{"formula": "Y3Cu9Al2", "sg": "C2/m, monoclinic", "xc": "GGA-PBEsol", "N(E) within ~0.4 eV of EF [states/eV per atom]": 0.521}